gas-phase reaction SiBr2 → SiBr + Br by a collision-limit estimate on CCSD(T)//PBE0-D3(BJ) (remark: not checked against measurements) -> log10 of an upper bound on the high-pressure rate constant in s⁻¹ at 200 °C -23.2, log10 of an upper bound on the high-pressure rate constant in s⁻¹ at 300 °C -16.4, log10 of an upper bound on the high-pressure rate constant in s⁻¹ at 400 °C -11.6
the gas-phase reaction RhCp(C2H4)2 → Rh(C2H4)2 + Cp by a collision-limit estimate on ωB97M(2)//PBE0-D3(BJ) (remark: not checked against measurements; far from the other functionals) -> log10 of an upper bound on the high-pressure rate constant in s⁻¹ at 200 °C -22.6, log10 of an upper bound on the high-pressure rate constant in s⁻¹ at 300 °C -15.2, log10 of an upper bound on the high-pressure rate constant in s⁻¹ at 400 °C -10.0
gas-phase reaction AlH2Cl → AlHCl + H by a collision-limit estimate on ωB97M(2)//PBE0-D3(BJ) (remark: not checked against measurements) -> log10 of an upper bound on the high-pressure rate constant in s⁻¹ at 200 °C -22.1, log10 of an upper bound on the high-pressure rate constant in s⁻¹ at 300 °C -15.3, log10 of an upper bound on the high-pressure rate constant in s⁻¹ at 400 °C -10.5
gas-phase reaction Ga(CH2tBu)Cl2 → GaCl2 + CH2tBu by a collision-limit estimate on ωB97M(2)//PBE0-D3(BJ) (remark: not checked against measurements) -> log10 of an upper bound on the high-pressure rate constant in s⁻¹ at 200 °C -14.6, log10 of an upper bound on the high-pressure rate constant in s⁻¹ at 300 °C -8.5, log10 of an upper bound on the high-pressure rate constant in s⁻¹ at 400 °C -4.2
gas-phase reaction CoCl2(tmeda) → CoCl2 + tmeda, tmeda: tetramethylethylenediamine by a collision-limit estimate on ωB97M-V//PBE0-D3(BJ) (remark: not checked against measurements; unsure, as CCSD(T) disagrees) -> log10 of an upper bound on the high-pressure rate constant in s⁻¹ at 200 °C -4.8, log10 of an upper bound on the high-pressure rate constant in s⁻¹ at 300 °C -0.8, log10 of an upper bound on the high-pressure rate constant in s⁻¹ at 400 °C 2.1
the gas-phase reaction W(NEtMe)6 → W(NEtMe)5 + NEtMe by a collision-limit estimate on ωB97M(2)//PBE0-D3(BJ) (remark: not checked against measurements) -> log10 of an upper bound on the high-pressure rate constant in s⁻¹ at 200 °C -3.4, log10 of an upper bound on the high-pressure rate constant in s⁻¹ at 300 °C 1.0, log10 of an upper bound on the high-pressure rate constant in s⁻¹ at 400 °C 4.1
gas-phase reaction BiEt3 → BiEt2 + Et by a collision-limit estimate on r2SCAN-D4//PBE0-D3(BJ) (remark: not checked against measurements) -> log10 of an upper bound on the high-pressure rate constant in s⁻¹ at 200 °C 0.6, log10 of an upper bound on the high-pressure rate constant in s⁻¹ at 300 °C 4.0, log10 of an upper bound on the high-pressure rate constant in s⁻¹ at 400 °C 6.4
gas-phase reaction Nb(NtBu)(OH)3 → Nb(NtBu)(OH)2 + OH by a collision-limit estimate on CCSD(T)//PBE0-D3(BJ) (remark: not checked against measurements) -> log10 of an upper bound on the high-pressure rate constant in s⁻¹ at 200 °C -34.6, log10 of an upper bound on the high-pressure rate constant in s⁻¹ at 300 °C -25.3, log10 of an upper bound on the high-pressure rate constant in s⁻¹ at 400 °C -18.7
gas-phase reaction Ca(OAc)2 → Ca(OAc) + OAc by a collision-limit estimate on r2SCAN-D4//PBE0-D3(BJ) (remark: not checked against measurements) -> log10 of an upper bound on the high-pressure rate constant in s⁻¹ at 200 °C -37.9, log10 of an upper bound on the high-pressure rate constant in s⁻¹ at 300 °C -27.9, log10 of an upper bound on the high-pressure rate constant in s⁻¹ at 400 °C -20.8
gas-phase reaction InMe3(OH2) → InMe3 + H2O by a collision-limit estimate on PBE0-D3(BJ) (remark: not checked against measurements; at the collision or kT/h limit) -> log10 of an upper bound on the high-pressure rate constant in s⁻¹ at 300 °C 13.1, log10 of an upper bound on the high-pressure rate constant in s⁻¹ at 400 °C 13.1
gas-phase reaction Mn(CO)5 → Mn(CO)4 + CO by a collision-limit estimate on ωB97M-V//PBE0-D3(BJ) (remark: not checked against measurements; a ground state's spin is unsure) -> log10 of an upper bound on the high-pressure rate constant in s⁻¹ at 200 °C -0.1, log10 of an upper bound on the high-pressure rate constant in s⁻¹ at 300 °C 3.1, log10 of an upper bound on the high-pressure rate constant in s⁻¹ at 400 °C 5.3
the gas-phase reaction ScCp2(NiPr2) → ScCp2 + NiPr2 by a collision-limit estimate on ωB97M-V//PBE0-D3(BJ) (remark: not checked against measurements) -> log10 of an upper bound on the high-pressure rate constant in s⁻¹ at 200 °C -11.2, log10 of an upper bound on the high-pressure rate constant in s⁻¹ at 300 °C -5.6, log10 of an upper bound on the high-pressure rate constant in s⁻¹ at 400 °C -1.6
gas-phase reaction GaEt3(NHMe2) → GaEt3 + HNMe2 by a collision-limit estimate on ωB97M-V//PBE0-D3(BJ) (remark: not checked against measurements) -> log10 of an upper bound on the high-pressure rate constant in s⁻¹ at 200 °C 9.3, log10 of an upper bound on the high-pressure rate constant in s⁻¹ at 300 °C 10.9, log10 of an upper bound on the high-pressure rate constant in s⁻¹ at 400 °C 12.0
gas-phase reaction SnEtCl3 → SnEtCl2 + Cl by a collision-limit estimate on ωB97M-V//PBE0-D3(BJ) (remark: not checked against measurements) -> log10 of an upper bound on the high-pressure rate constant in s⁻¹ at 200 °C -23.5, log10 of an upper bound on the high-pressure rate constant in s⁻¹ at 300 °C -16.4, log10 of an upper bound on the high-pressure rate constant in s⁻¹ at 400 °C -11.4
gas-phase reaction SiH2Br2 → SiH2Br + Br by a collision-limit estimate on PBE0-D3(BJ) (remark: not checked against measurements) -> log10 of an upper bound on the high-pressure rate constant in s⁻¹ at 200 °C -24.4, log10 of an upper bound on the high-pressure rate constant in s⁻¹ at 300 °C -17.2, log10 of an upper bound on the high-pressure rate constant in s⁻¹ at 400 °C -12.1
gas-phase reaction HfCl3(OiPr) → HfCl2(OiPr) + Cl by a collision-limit estimate on ωB97M(2)//PBE0-D3(BJ) (remark: not checked against measurements) -> log10 of an upper bound on the high-pressure rate constant in s⁻¹ at 200 °C -39.4, log10 of an upper bound on the high-pressure rate constant in s⁻¹ at 300 °C -29.6, log10 of an upper bound on the high-pressure rate constant in s⁻¹ at 400 °C -22.7